DFT results

With PBE, we obtain for NaAlF4 [Cmcm] a density ρ of 2.80 g/cm³, an energy above the convex hull of competing phases of -5 meV/atom and a crystal binding energy relative to isolated atoms of 4.83 eV per atom.